First-principles data

DFT (r2SCAN) gives Pt2PdY4 (R-3m) a mean Y Bader volume of 16.6 Å3, a mean Pd Bader volume of 25.3 Å3 and a mean Pt Bader volume of 37.1 Å3.
DFT (r2SCAN) predicts that RhNiCaSi2 (I-4m2) has a mean Ca Bader volume of 12.5 Å3, a mean Ni Bader volume of 14.3 Å3, a mean Rh Bader volume of 20.4 Å3 and a mean Si Bader volume of 16.0 Å3.
DFT (r2SCAN) gives ordered Rb0.25K0.5Li0.25Pb (Cmcm) a mean Rb Bader volume of 34.3 Å3, a mean K Bader volume of 25.5 Å3, a mean Li Bader volume of 4.5 Å3 and a mean Pb Bader volume of 52.2 Å3.
DFT (r2SCAN) predicts that AgZn6In (Pmm2) has a mean Ag Bader volume of 18.4 Å3, a mean Zn Bader volume of 14.9 Å3 and a mean In Bader volume of 19.7 Å3.
r2SCAN+U gives UTlNaF6 (P-31c) a mean Na Bader volume of 8.3 Å3, a mean Tl Bader volume of 33.0 Å3, a mean U Bader volume of 17.9 Å3 and a mean F Bader volume of 18.9 Å3.
r2SCAN+U predicts that BaCoAs2O8 (R-3) has a mean Ba Bader volume of 25.0 Å3, a mean Co Bader volume of 6.5 Å3, a mean As Bader volume of 7.6 Å3 and a mean O Bader volume of 13.7 Å3.
DFT (r2SCAN) gives Ra3Tl2O6 (I4/mmm) a mean Tl Bader volume of 17.7 Å3, a mean Ra Bader volume of 28.1 Å3 and a mean O Bader volume of 15.7 Å3.
DFT (r2SCAN) gives Ti4AuSiN2 (P-6m2) a mean Ti Bader volume of 9.3 Å3, a mean Au Bader volume of 22.9 Å3, a mean Si Bader volume of 20.0 Å3 and a mean N Bader volume of 11.3 Å3.
DFT (r2SCAN) predicts that RbC10 (Im-3) has a mean Rb Bader volume of 27.8 Å3 and a mean C Bader volume of 9.9 Å3.
r2SCAN+rVV10 gives PaCa2Na3Se6 (C2/m) a mean Na Bader volume of 9.6 Å3, a mean Ca Bader volume of 13.7 Å3, a mean Pa Bader volume of 19.8 Å3 and a mean Se Bader volume of 38.6 Å3.
r2SCAN+rVV10 gives Ba6P2NF3 (C2/m) a mean Ba Bader volume of 28.9 Å3, a mean P Bader volume of 41.7 Å3, a mean N Bader volume of 21.4 Å3 and a mean F Bader volume of 18.1 Å3.
r2SCAN+rVV10 gives C9H11N3O2 (Cc) a mean C Bader volume of 9.7 Å3, a mean H Bader volume of 5.5 Å3, a mean O Bader volume of 15.7 Å3 and a mean N Bader volume of 13.8 Å3.
DFT (r2SCAN) gives monoclinic La2SiO5 a mean La Bader volume of 19.0 Å3, a mean Si Bader volume of 2.9 Å3 and a mean O Bader volume of 15.4 Å3.
DFT (r2SCAN) predicts that AlY2Si3 (Fmmm) has a mean Y Bader volume of 16.0 Å3, a mean Al Bader volume of 11.9 Å3 and a mean Si Bader volume of 24.6 Å3.
DFT (r2SCAN) gives Pt4Sr2LiGe3 (P-4m2) a mean Li Bader volume of 3.3 Å3, a mean Sr Bader volume of 17.7 Å3, a mean Pt Bader volume of 26.1 Å3 and a mean Ge Bader volume of 16.9 Å3.
DFT (r2SCAN) predicts that Sr2Cu2S3 (C2/m) has a mean Sr Bader volume of 18.5 Å3, a mean Cu Bader volume of 13.4 Å3 and a mean S Bader volume of 26.7 Å3.
DFT (r2SCAN) predicts that AlMn2B2 (P4/mbm) has a mean Mn Bader volume of 10.4 Å3, a mean Al Bader volume of 4.1 Å3 and a mean B Bader volume of 9.5 Å3.
r2SCAN+rVV10 gives C15H14N2O (P21) a mean C Bader volume of 10.3 Å3, a mean H Bader volume of 6.3 Å3, a mean O Bader volume of 17.3 Å3 and a mean N Bader volume of 14.1 Å3.
DFT (r2SCAN) gives Sc2RhPd (Fm-3m) a mean Sc Bader volume of 10.5 Å3, a mean Rh Bader volume of 24.7 Å3 and a mean Pd Bader volume of 23.1 Å3.
DFT (r2SCAN) gives CoW4Ti9 (P63/mmc) a mean Ti Bader volume of 13.0 Å3, a mean W Bader volume of 23.9 Å3 and a mean Co Bader volume of 23.2 Å3.
r2SCAN+U+rVV10 gives ordered K0.5Li0.5CoCl3 (C2/c) a mean K Bader volume of 20.8 Å3, a mean Li Bader volume of 3.6 Å3, a mean Co Bader volume of 13.0 Å3 and a mean Cl Bader volume of 31.6 Å3.
r2SCAN+U predicts that CrBaNaF6 (P312) has a mean Na Bader volume of 7.8 Å3, a mean Ba Bader volume of 26.5 Å3, a mean Cr Bader volume of 7.5 Å3 and a mean F Bader volume of 16.7 Å3.
r2SCAN+rVV10 gives Hf(SO4)2·4H2O (Fddd) a mean Hf Bader volume of 9.5 Å3, a mean H Bader volume of 1.5 Å3, a mean S Bader volume of 3.4 Å3 and a mean O Bader volume of 14.5 Å3.
DFT (r2SCAN) predicts that Pd12NiMg3 (P4/mmm) has a mean Mg Bader volume of 5.3 Å3, a mean Ni Bader volume of 11.2 Å3 and a mean Pd Bader volume of 17.6 Å3.